r2SCAN meta-GGA gives MgSrRh4 [F-43m] an energy of formation of -0.2 eV/atom.
N12 predicts that CsMgAgSe2 [Cmme] has an energy of formation of -0.8 eV/atom.
AM05 gives Cr3Si-type V3Ge an energy of formation of -0.4 eV/atom. Experimentally, it has a formation enthalpy of -141.2 kJ/mol (cubic, 298 K).
r2SCAN+rVV10 predicts that AuPt2Zn [I-4m2] has an energy of formation of -0.2 eV/atom.